DFT results

revPBE gives lithium tantalum niobium oxide (Li$_2$TaNbO$_6$) (space group R$\bar{3}$) (uniaxial strain ∥ [11$\bar{2}$0]: -1%) (remark: doubtful) a hole mass (harmonic mean over directions) of 1.727 m_e. PBE predicts that lead zirconium tin oxide (Pb$_3$Zr$_2$SnO$_9$) (space group P4mm) has a hole mass (harmonic mean over directions) of 0.851 m_e. r2SCAN predicts that ordered Mg$_{0.5}$Zn$_{0.5}$Se (space group Cm) has a hole mass (harmonic mean over directions) of 0.442 m_e. LDA gives ordered Sn$_{0.1}$Si$_{0.4}$Ge$_{0.5}$ (space group I$\bar{4}$) (uniaxial strain ∥ [001]: +1.6%) a hole mass (harmonic mean over directions) of 0.139 m_e, an energy relative to the unstrained cell of 1.917 meV/atom and a uniaxial stress, positive in tension of 1.778 GPa.